Relaxed structures from a DFT study of interstitial O near the interface of amorphous HfO2 on amorphous In3GaZn2O8

They can include metastable forms and reference structures, such as a clean host or a free molecule. Learned potentials proposed many of the starting structures, and made any amorphous part.

A periodic cell (Ga10Hf40In30O161Zn20, charge -1, net moment 1 μB), relaxed in r2SCAN:
261
Lattice="11 0 0 0 11 0 0 0 26.6804" pbc="T T T"
O 5.267 3.29 0.017
In 1.881 9.164 0.178
O 4.356 5.737 0.337
O 4.215 0.093 0.545
O 3.644 8.275 0.734
Ga 0.79 4.064 0.759
In 9.565 1.797 0.953
O 10.469 5.434 0.955
Zn 4.892 1.765 1.112
O 0.511 7.758 1.124
O 6.849 9.8 1.357
O 6.983 5.405 1.453
Zn 6.907 7.552 1.509
O 8.876 7.492 1.689
O 0.958 10.276 1.678
In 10.039 9.338 1.799
O 0.45 2.64 1.982
Zn 5.684 4.106 2.044
O 1.918 5.044 1.959
In 3.71 6.544 2.088
In 4.81 9.661 2.071
O 9.342 0.218 2.432
In 8.824 5.355 2.386
Ga 0.752 6.438 2.439
In 1.734 0.974 2.491
O 3.369 2.211 2.477
O 5.99 2.293 2.722
O 8.977 3.249 2.713
O 5.401 7.679 2.89
Zn 7.492 10.766 2.908
O 3.17 10.453 3.218
Zn 2.912 3.876 3.323
O 2.198 7.228 3.34
O 4.547 5.011 3.401
O 10.492 5.923 3.679
Zn 4.525 1.203 3.842
Zn 7.545 2.47 3.813
O 5.771 10.671 3.831
O 10.771 9.027 3.878
In 10.819 3.362 3.982
In 1.849 9.113 3.983
O 8.223 9.278 4.247
O 0.546 1.243 4.307
O 7.863 5.873 4.345
In 9.308 7.524 4.601
In 9.874 10.852 4.626
In 5.604 6.417 4.673
O 8.156 0.96 4.846
O 1.728 3.839 4.855
O 3.46 1.392 5.434
In 6.578 9.631 5.528
O 7.002 3.169 5.638
O 9.732 3.771 5.673
Ga 8.055 4.727 5.861
O 3.761 6.774 5.873
O 1.909 9.057 6.038
O 6.538 7.653 6.083
In 1.499 1.361 6.222
In 2.513 5.139 6.29
O 6.141 5.27 6.439
O 9.852 7.989 6.545
O 4.674 9.699 6.53
O 10.716 0.033 6.578
Ga 4.189 0.446 6.839
In 7.669 1.466 6.824
Ga 3.435 8.341 6.777
Zn 5.493 3.501 6.924
Zn 0.302 9.158 7.08
O 7.543 10.422 7.199
O 5.581 1.534 7.316
O 3.767 4.066 7.51
O 8.701 5.372 7.487
O 0.969 5.557 7.546
In 10.479 4.04 7.709
Zn 6.157 6.717 7.759
O 2.669 0.448 7.856
O 0.797 2.366 7.93
Ga 9.055 7.123 7.922
O 9.031 2.321 8.1
In 10.305 0.581 8.597
O 3.018 8.079 8.584
O 7.531 7.74 8.78
O 6.244 3.66 8.893
O 0.568 9.749 8.941
Zn 1.369 6.685 9.081
In 7.054 9.882 9.15
O 10.324 7.043 9.258
Zn 5.474 1.485 9.374
Zn 2.064 2.087 9.389
In 4.385 4.444 9.538
O 5.362 6.401 9.539
In 2.686 10.024 9.464
O 4.896 10.514 9.607
O 7.288 1.038 9.785
In 8.033 3.359 9.787
O 10.032 4.264 9.821
O 9.125 10.045 9.778
O 3.935 2.452 9.903
O 2.74 5.655 10.2
Ga 10.521 8.78 10.306
O 10.459 1.267 10.528
In 3.833 7.378 10.612
O 2.269 0.555 10.767
Ga 9.788 5.938 10.792
O 1.174 7.791 10.803
In 7.011 7.09 10.884
O 7.976 5.276 11.142
O 6.515 9.084 11.105
O 1.635 3.054 11.186
In 8.612 0.583 11.326
O 9.129 7.676 11.352
O 3.447 9.159 11.534
Ga 5.077 10.178 11.557
In 10.618 3.081 11.669
O 8.498 2.713 11.792
Zn 0.755 0.387 11.886
In 3.548 1.965 11.946
O 4.053 4.087 12.095
In 2.059 4.881 12.076
O 10.825 9.692 12.106
O 10.86 5.267 12.183
O 5.404 0.918 12.266
O 5.277 6.795 12.362
In 1.375 8.333 12.801
Zn 8.095 4.283 12.909
O 8.026 10.64 13.036
In 9.127 8.774 13.138
O 10.776 1.494 13.175
Ga 5.002 5.161 13.2
O 2.279 6.485 13.446
O 2.589 0.995 13.566
O 5.159 9.843 13.624
O 6.423 4.171 13.76
O 1.214 3.894 13.927
O 10.69 7.559 13.943
Zn 5.812 8.021 13.883
O 7.666 7.662 14.037
Hf 6.348 0.396 14.198
O 9.274 4.628 14.399
Hf 0.084 5.644 14.393
Zn 3.37 10.377 14.35
Zn 9.793 0.704 14.739
Hf 1.185 2.041 14.693
O 2.262 8.773 14.702
O 4.353 5.325 14.957
O 5.231 1.944 15.067
O 8.074 0.424 15.396
Hf 3.133 6.966 15.381
O 0.488 10.93 15.388
Zn 8.316 6.721 15.539
O 4.911 7.972 15.635
O 10.439 2.415 15.691
Hf 5.846 3.912 15.728
O 1.542 5.828 15.945
O 5.825 10.741 16.133
O 2.478 2.403 16.215
O 7.517 2.818 16.344
O 10.043 5.98 16.261
O 3.112 10.75 16.296
Hf 9.284 3.895 16.404
O 6.985 5.452 16.365
Hf 1.379 9.733 16.67
Hf 4.357 1.228 16.819
O 7.671 7.951 17.033
Hf 5.828 8.926 17.168
Hf 7.819 0.937 17.316
O 4.696 3.418 17.316
O 2.524 7.837 17.303
O 10.821 8.302 17.394
O 0.144 4.11 17.604
Hf 0.661 6.434 17.698
O 9.508 10.68 17.665
Hf 2.025 3.328 17.907
O 8.642 4.645 18.204
O 5.961 1.274 18.27
O 9.253 2.071 18.253
Hf 7.092 6.015 18.336
Hf 9.054 8.805 18.346
O 5.322 7.367 18.392
O 4.526 9.886 18.513
O 7.25 10.036 18.505
O 1.317 10.668 18.472
O 3.382 1.895 18.663
O 2.22 5.17 18.746
O 0.909 2.134 19.121
Hf 10.513 0.553 19.229
O 6.007 4.799 19.344
Hf 3.632 8.142 19.349
Hf 5.262 2.981 19.413
Hf 10.058 3.672 19.421
O 10.694 5.875 19.504
O 8.361 7.172 19.476
O 1.512 7.702 19.735
O 10.026 9.463 20.033
Hf 5.959 10.697 20.042
Hf 2.537 0.659 20.082
O 6.854 2.371 20.459
O 4.548 1.023 20.704
O 9.831 1.926 20.695
O 8.728 4.48 20.735
Hf 1.561 5.771 20.652
O 3.668 6.6 20.683
O 2.762 9.687 20.725
O 5.151 9.027 20.879
O 0.677 0.17 20.988
O 0.494 4.009 21.015
O 4.341 3.653 21.136
Hf 9.332 6.327 21.138
Hf 0.761 9.062 21.211
O 7.386 10.641 21.405
O 2.325 1.918 21.709
O 0.148 6.95 21.894
Hf 7.508 3.408 21.963
Hf 0.321 2.156 22.054
O 8.095 7.625 22.059
Hf 4.453 5.448 22.206
O 6.469 5.138 22.358
O 2.314 5.568 22.525
Hf 4.176 2.124 22.647
Hf 4.001 9.047 22.572
Hf 8.37 9.536 22.648
O 2.059 8.478 22.813
O 10.381 9.395 22.846
O 8.902 5.405 23.075
O 4.183 10.989 23.063
O 6.215 2.254 23.232
O 5.005 7.286 23.213
O 8.924 2.606 23.254
O 0.443 0.8 23.627
O 4.104 4.01 23.633
O 0.454 3.31 23.785
Hf 7.27 6.592 23.751
Hf 1.396 6.793 23.833
O 7.403 8.655 24.203
O 8.707 10.881 24.277
Hf 9.712 4.202 24.53
O 3.261 1.868 24.614
Hf 7.577 1.625 24.675
O 3.954 9.052 24.759
Hf 10.749 10.253 24.754
O 10.986 5.835 24.936
O 5.804 5.683 24.974
O 2.896 6.236 25.018
O 6.093 0.141 25.099
Hf 4.009 0.03 25.168
Hf 1.127 1.942 25.203
O 0.576 8.326 25.23
O 8.011 3.472 25.445
O 8.452 6.229 25.483
O 1.927 10.744 25.464
Hf 3.871 4.274 25.612
Hf 4.627 7.309 25.596
Hf 7.396 9.841 26.026
O 10.776 0.716 26.189
O 10.58 3.197 26.201
O 2.157 3.485 26.304
Zn 6.926 4.797 26.303
Hf 10.086 7.078 26.332
O 9.406 9.18 26.309
O 6.289 8.084 26.385
O 7.952 0.951 26.597

A periodic cell (Ga10Hf40In30O161Zn20, charge +1, net moment 1 μB), relaxed in r2SCAN:
261
Lattice="11 0 0 0 11 0 0 0 26.6804" pbc="T T T"
In 1.728 9.242 0.246
O 4.37 5.741 0.316
O 5.059 0.038 0.51
O 3.476 8.259 0.705
Ga 0.863 4.083 0.756
In 9.655 1.839 0.947
O 10.525 5.391 0.915
Zn 5.101 1.915 1.024
O 0.396 7.802 1.135
O 7.018 5.282 1.429
Zn 6.913 7.371 1.417
O 7.46 9.655 1.45
O 8.855 7.332 1.574
In 9.631 9.382 1.786
In 1.929 0.959 1.915
O 0.605 2.604 1.94
In 4.886 9.491 1.904
O 0.723 10.234 1.885
O 1.96 5.079 1.965
In 3.666 6.52 2.094
Zn 7.26 0.443 2.192
In 8.898 5.254 2.342
O 3.582 2.198 2.354
Ga 0.74 6.465 2.416
O 9.266 0.411 2.476
O 6.388 2.262 2.536
Zn 5.943 4.126 2.491
O 5.399 7.619 2.748
O 9.146 3.184 2.76
O 3.164 10.444 2.925
Zn 3.051 3.824 3.291
O 2.122 7.375 3.282
O 4.609 5.062 3.45
O 5.85 10.682 3.467
Zn 4.394 0.891 3.632
O 10.498 5.943 3.661
In 1.542 9.286 3.667
O 10.265 9.094 3.885
Zn 7.748 2.436 3.971
In 10.996 3.344 3.996
O 7.876 5.61 4.238
O 0.757 1.238 4.347
In 9.945 0.13 4.512
In 9.225 7.375 4.649
O 1.81 4.049 4.722
In 5.755 6.588 4.663
O 8.005 0.701 4.939
O 7.276 8.092 4.887
O 4.075 2.797 5.226
O 3.6 1.538 5.324
In 6.631 9.956 5.268
O 9.768 3.635 5.628
O 3.792 6.921 5.643
O 7.027 3.101 5.681
O 1.819 9.428 5.741
Ga 8.058 4.65 5.861
In 2.603 5.25 6.217
O 4.702 9.704 6.241
In 1.549 0.934 6.292
O 6.289 5.507 6.367
Ga 3.3 8.479 6.468
O 10.581 10.987 6.536
O 9.893 7.867 6.551
Zn 5.41 3.572 6.846
In 7.592 1.45 6.947
Zn 0.264 9.13 6.962
O 7.388 10.373 7.173
O 5.524 1.582 7.41
Ga 4.541 0.041 7.503
O 8.796 5.254 7.479
O 0.985 5.492 7.455
In 10.578 3.926 7.638
O 3.827 4.358 7.587
O 2.756 0.242 7.852
O 0.857 2.187 7.901
Ga 9.146 6.99 7.944
O 9.071 2.319 8.071
Zn 6.318 6.037 8.177
O 2.76 8.101 8.202
In 10.27 0.574 8.568
O 7.541 7.523 8.749
O 6.31 4.044 8.832
O 0.443 9.747 8.84
Zn 1.459 6.682 8.938
In 7.071 9.646 9.06
O 5.02 10.418 9.226
O 10.42 7.011 9.298
Zn 2.105 1.941 9.355
Zn 5.516 1.454 9.54
In 2.512 9.739 9.542
In 4.303 4.468 9.617
O 7.337 1.193 9.703
In 8.043 3.38 9.739
O 9.043 10.026 9.748
O 10.067 4.229 9.8
O 5.265 6.432 9.839
O 3.964 2.426 9.882
O 2.618 5.675 10.246
Ga 10.478 8.789 10.26
O 10.43 1.199 10.524
O 2.281 0.446 10.711
O 1.338 8.074 10.72
Ga 9.8 5.898 10.782
In 7.003 7.063 10.989
In 3.752 7.198 11.128
O 6.582 9.108 11.083
O 1.653 2.965 11.193
O 8.009 5.258 11.162
In 8.541 0.57 11.281
O 9.144 7.664 11.336
O 3.605 9.199 11.454
In 10.603 3.03 11.602
Ga 5.183 10.103 11.71
O 8.493 2.696 11.77
Zn 0.753 0.38 11.857
In 3.527 1.915 11.921
O 4.062 4.093 12.059
In 2.022 4.8 12.113
O 10.772 9.698 12.09
O 5.421 0.895 12.163
O 10.867 5.25 12.185
O 5.402 6.786 12.544
In 1.298 8.341 12.809
Zn 8.049 4.214 12.904
O 8.002 10.667 13.03
In 9.114 8.796 13.118
O 10.809 1.503 13.165
O 2.603 6.62 13.158
Ga 4.986 5.114 13.252
O 2.603 0.988 13.559
O 5.2 9.856 13.676
O 6.392 4.101 13.79
O 10.687 7.499 13.889
O 1.23 3.93 13.954
Zn 5.869 8.027 14.028
O 7.716 7.689 14.078
Hf 6.373 0.439 14.257
O 9.198 4.578 14.417
Hf 10.964 5.582 14.389
Zn 3.362 10.382 14.365
Zn 9.802 0.72 14.723
Hf 1.187 2.037 14.697
O 2.243 8.775 14.658
O 4.313 5.313 14.985
O 5.196 1.939 15.082
O 8.088 0.448 15.399
Hf 3.135 7.003 15.351
O 0.5 10.943 15.383
Zn 8.293 6.722 15.586
O 10.447 2.429 15.679
O 4.888 7.995 15.687
Hf 5.817 3.915 15.77
O 1.486 5.922 15.824
O 2.47 2.386 16.225
O 5.857 10.768 16.166
O 9.998 5.956 16.26
O 3.118 10.726 16.301
O 7.479 2.812 16.371
Hf 9.254 3.866 16.441
O 6.939 5.468 16.385
Hf 1.363 9.74 16.694
Hf 4.339 1.22 16.853
O 7.648 7.961 17.049
Hf 5.82 8.948 17.218
Hf 7.799 0.936 17.336
O 4.659 3.419 17.341
O 2.501 7.842 17.274
O 10.804 8.3 17.375
O 0.146 4.125 17.591
Hf 0.653 6.427 17.661
O 9.492 10.702 17.66
Hf 2.027 3.33 17.913
O 9.242 2.099 18.246
O 8.628 4.663 18.215
O 5.948 1.288 18.308
Hf 9.049 8.823 18.34
Hf 7.08 6.034 18.357
O 5.314 7.401 18.432
O 4.502 9.921 18.526
O 7.235 10.048 18.523
O 1.296 10.681 18.479
O 3.366 1.89 18.673
O 2.196 5.197 18.712
O 0.898 2.149 19.122
Hf 10.49 0.578 19.238
Hf 5.245 3.011 19.442
Hf 10.061 3.696 19.437
O 5.984 4.828 19.352
Hf 3.611 8.165 19.378
O 10.688 5.887 19.501
O 8.353 7.204 19.491
O 1.498 7.734 19.735
O 10.02 9.501 19.997
Hf 5.913 10.719 20.046
Hf 2.509 0.685 20.094
O 6.836 2.438 20.497
Hf 1.54 5.792 20.641
O 4.526 1.054 20.723
O 9.829 1.959 20.707
O 8.722 4.516 20.729
O 3.635 6.591 20.652
O 2.728 9.72 20.735
O 5.096 9.051 20.908
O 0.643 0.196 21.007
O 0.497 4.006 21.035
O 4.288 3.699 21.131
Hf 9.308 6.36 21.141
Hf 0.712 9.085 21.194
O 7.346 10.672 21.393
O 2.306 1.937 21.715
O 0.116 6.992 21.88
Hf 7.508 3.477 21.988
Hf 0.323 2.154 22.084
O 8.044 7.624 22.091
Hf 4.415 5.501 22.207
O 6.43 5.2 22.379
O 2.274 5.644 22.532
Hf 4.161 2.161 22.646
Hf 3.917 9.141 22.591
Hf 8.215 9.536 22.674
O 1.973 8.571 22.82
O 10.229 9.411 22.795
O 4.212 0.041 23.105
O 8.884 5.374 23.081
O 6.203 2.364 23.25
O 8.911 2.615 23.281
O 4.81 7.37 23.265
O 4.048 4.065 23.616
O 0.614 0.68 23.718
O 0.454 3.26 23.813
Hf 7.283 6.584 23.794
Hf 1.365 6.871 23.825
O 7.28 8.643 24.269
O 8.624 10.923 24.27
O 3.227 1.844 24.549
Hf 9.743 4.211 24.545
Hf 7.529 1.718 24.687
Hf 10.524 10.252 24.688
O 3.765 9.204 24.846
O 6.151 0.19 24.924
O 10.95 5.909 24.908
O 5.781 5.803 24.989
O 2.819 6.305 25.05
Hf 4.143 0.125 25.246
O 0.603 8.503 25.231
Hf 1.19 1.902 25.259
O 8.079 3.51 25.507
O 8.418 6.259 25.493
Hf 3.877 4.317 25.588
Hf 4.506 7.381 25.572
Hf 7.31 9.884 26.064
O 10.856 0.576 26.197
O 10.636 3.131 26.206
O 9.312 9.144 26.204
O 5.343 3.144 26.281
O 2.202 3.493 26.301
Zn 6.785 4.699 26.298
Hf 10.042 7.105 26.357
O 2.393 0.303 26.482
O 6.036 8.311 26.574
O 7.931 0.974 26.666

A periodic cell (Ga10Hf40In30O161Zn20, charge +1, net moment 1 μB), relaxed in r2SCAN:
261
Lattice="11 0 0 0 11 0 0 0 26.6804" pbc="T T T"
In 1.813 9.199 0.248
O 4.405 5.733 0.306
O 4.616 0.141 0.571
Ga 0.852 4.062 0.726
O 3.6 8.282 0.74
O 10.508 5.385 0.907
In 9.672 1.795 0.97
Zn 4.956 1.987 1.112
O 0.464 7.745 1.11
O 6.96 9.758 1.345
O 7.031 5.324 1.448
Zn 6.914 7.431 1.463
O 8.876 7.407 1.598
In 9.847 9.309 1.828
O 0.569 2.606 1.916
O 0.838 10.152 1.905
O 1.98 5.021 1.953
In 1.855 0.944 2.139
In 3.721 6.492 2.069
In 4.891 9.541 2.062
Zn 7.253 0.418 2.273
Zn 5.964 4.111 2.445
In 8.899 5.28 2.358
Ga 0.805 6.426 2.389
O 9.245 0.24 2.455
O 3.527 2.188 2.485
O 6.408 2.255 2.481
O 9.124 3.178 2.757
O 5.41 7.593 2.819
O 3.183 10.424 3.065
Zn 2.989 3.829 3.348
O 2.196 7.295 3.276
O 4.604 4.984 3.45
O 10.597 5.84 3.644
O 5.811 10.782 3.616
In 1.686 9.191 3.827
Zn 4.29 0.937 3.884
O 10.512 9.041 3.931
Zn 7.739 2.419 3.963
In 10.955 3.386 3.999
O 0.674 1.262 4.236
O 7.797 8.558 4.248
O 7.959 5.732 4.275
In 9.966 0.032 4.553
In 5.632 6.487 4.696
In 9.453 7.313 4.706
O 1.825 3.888 4.858
O 8.078 0.732 4.956
O 6.986 7.977 5.408
In 6.622 10.05 5.396
O 3.495 1.406 5.515
O 7.038 3.101 5.643
O 9.774 3.705 5.659
Ga 8.054 4.674 5.848
O 3.799 6.867 5.791
O 1.903 9.154 5.89
In 1.528 1.331 6.231
In 2.565 5.22 6.303
O 6.257 5.425 6.362
O 4.731 9.74 6.414
O 10.726 0.079 6.54
O 9.889 8.01 6.577
Ga 3.424 8.429 6.688
Ga 4.22 0.449 6.935
Zn 5.462 3.562 6.888
In 7.648 1.489 6.97
Zn 0.343 9.207 7.027
O 7.522 10.412 7.229
O 5.576 1.571 7.414
O 8.764 5.387 7.434
O 0.946 5.609 7.474
O 3.777 4.168 7.551
In 10.519 4.039 7.703
O 2.674 0.385 7.888
O 0.839 2.36 7.932
Ga 9.098 7.128 7.946
O 9.083 2.357 8.112
Zn 6.442 6.025 8.159
O 2.979 8.097 8.481
In 10.321 0.599 8.586
O 7.499 7.609 8.743
O 6.348 4.041 8.797
O 0.523 9.768 8.906
Zn 1.374 6.715 9.03
In 7.027 9.731 9.113
O 10.358 7.055 9.288
Zn 5.43 1.343 9.449
Zn 2.089 2.063 9.397
In 2.633 9.956 9.507
In 4.343 4.446 9.596
O 4.93 10.421 9.585
O 7.294 1.184 9.725
O 9.071 10.05 9.742
In 8.014 3.361 9.8
O 10.02 4.281 9.816
O 5.327 6.385 9.762
O 3.984 2.444 9.908
O 2.662 5.657 10.197
Ga 10.502 8.806 10.297
O 10.442 1.25 10.528
In 3.75 7.366 10.681
O 2.281 0.542 10.764
Ga 9.771 5.942 10.804
O 1.266 7.919 10.761
In 6.976 7.086 11.046
O 6.578 9.106 11.138
O 1.642 3.037 11.183
O 7.975 5.283 11.176
In 8.561 0.584 11.278
O 9.132 7.69 11.35
In 10.61 3.077 11.645
O 3.478 9.18 11.562
Ga 5.103 10.153 11.578
O 8.495 2.712 11.799
Zn 0.751 0.399 11.882
In 3.548 1.962 11.963
O 4.043 4.105 12.076
In 2.034 4.869 12.089
O 10.807 9.703 12.088
O 5.415 0.914 12.226
O 10.857 5.278 12.184
O 5.232 6.833 12.457
In 1.344 8.347 12.813
Zn 8.085 4.263 12.925
O 8.033 10.68 13.027
In 9.113 8.805 13.134
O 10.786 1.513 13.17
Ga 4.976 5.167 13.217
O 2.265 6.5 13.438
O 2.588 1.004 13.576
O 5.169 9.867 13.649
O 6.399 4.168 13.752
O 1.204 3.909 13.935
O 10.667 7.572 13.944
Zn 5.801 8.042 13.942
O 7.655 7.654 13.997
Hf 6.351 0.419 14.202
O 9.254 4.647 14.407
Hf 0.064 5.652 14.395
Zn 3.364 10.383 14.357
Zn 9.774 0.728 14.71
Hf 1.171 2.051 14.696
O 2.241 8.782 14.713
O 4.33 5.32 14.975
O 5.21 1.952 15.054
O 8.071 0.408 15.393
Hf 3.115 6.964 15.381
O 0.472 10.949 15.383
Zn 8.305 6.721 15.511
O 10.418 2.428 15.691
Hf 5.837 3.912 15.721
O 4.88 7.985 15.657
O 1.519 5.84 15.949
O 2.468 2.418 16.218
O 5.826 10.77 16.153
O 7.504 2.806 16.34
O 10.023 5.986 16.272
O 3.097 10.76 16.306
Hf 9.259 3.904 16.407
O 6.993 5.443 16.354
Hf 1.357 9.744 16.652
Hf 4.343 1.244 16.816
O 7.649 7.951 17.015
Hf 5.813 8.939 17.17
Hf 7.797 0.928 17.309
O 4.704 3.418 17.317
O 2.517 7.834 17.32
O 10.81 8.304 17.385
O 0.113 4.104 17.617
Hf 0.634 6.433 17.697
O 9.494 10.681 17.654
Hf 1.991 3.325 17.91
O 8.616 4.631 18.221
O 5.947 1.282 18.294
O 9.217 2.054 18.291
Hf 7.079 6.02 18.32
Hf 9.036 8.807 18.316
O 5.308 7.378 18.394
O 4.498 9.889 18.519
O 7.23 10.033 18.496
O 1.288 10.656 18.479
O 3.362 1.907 18.66
O 2.193 5.167 18.751
O 0.882 2.118 19.125
Hf 10.476 0.544 19.237
O 5.986 4.827 19.348
Hf 3.593 8.13 19.306
Hf 5.245 3.009 19.402
Hf 10.033 3.654 19.431
O 10.674 5.85 19.523
O 8.355 7.173 19.463
O 1.466 7.691 19.729
Hf 2.509 0.647 20.042
O 9.988 9.468 20.021
Hf 5.924 10.705 20.014
O 6.807 2.419 20.509
Hf 1.53 5.759 20.649
O 4.52 1.027 20.698
O 9.82 1.918 20.735
O 3.631 6.61 20.671
O 2.742 9.676 20.706
O 8.721 4.473 20.757
O 5.14 9.04 20.897
O 0.656 0.16 20.998
O 0.498 3.972 21.037
O 4.281 3.683 21.108
Hf 9.303 6.328 21.12
Hf 0.725 9.055 21.174
O 7.371 10.68 21.357
O 2.316 1.893 21.689
O 0.108 6.958 21.897
Hf 7.491 3.439 21.994
Hf 0.34 2.13 22.051
O 8.038 7.604 22.054
Hf 4.418 5.468 22.176
O 6.427 5.172 22.36
O 2.284 5.613 22.538
Hf 3.951 9.094 22.531
Hf 4.164 2.127 22.591
Hf 8.273 9.52 22.589
O 1.996 8.536 22.8
O 10.278 9.392 22.809
O 8.861 5.373 23.093
O 4.273 10.988 23.081
O 6.191 2.3 23.284
O 8.88 2.6 23.324
O 4.872 7.359 23.272
O 4.043 4.014 23.586
O 0.6 0.675 23.713
O 0.429 3.254 23.794
Hf 7.253 6.581 23.771
Hf 1.378 6.853 23.808
O 7.334 8.657 24.186
O 8.623 10.896 24.265
O 3.181 1.791 24.494
Hf 9.711 4.208 24.541
Hf 7.529 1.714 24.732
Hf 10.541 10.248 24.682
O 5.754 5.711 24.943
O 10.961 5.892 24.907
O 3.732 9.174 24.861
O 2.839 6.288 25.043
O 6.12 0.166 25.117
Hf 4.112 0.104 25.177
Hf 1.179 1.947 25.218
O 0.61 8.495 25.243
O 8.054 3.512 25.531
Hf 3.9 4.322 25.547
O 8.422 6.267 25.486
Hf 4.539 7.368 25.567
Hf 7.373 9.794 25.994
O 10.976 0.551 26.216
O 10.616 3.114 26.192
O 5.314 3.132 26.324
O 2.203 3.513 26.258
Zn 6.78 4.727 26.312
Hf 10.059 7.082 26.335
O 9.352 9.163 26.289
O 6.217 8.103 26.395
O 2.431 0.283 26.566
O 8.022 0.941 26.655
